With r2SCAN+U, fully quasi-harmonic, we obtain for orthorhombic manganese sulphate (space group Cmcm, No. 63) a mean linear CTE at 300 K (r2SCAN+U, full QHA) of 11.7 10⁻⁶/K.